Computed values

## [TeF(OH)3(H2O)] in water, distorted square pyramidal, S = 0
ωB97M-V/SMD//B3LYP-D4 with no outer waters results
Wiberg index W_Te–F: 0.39
lowest Te–hydroxide bond order (Wiberg): 0.62
Te–OH Wiberg bond order (highest value): 0.74
Te–OH2 Wiberg bond index: 0.09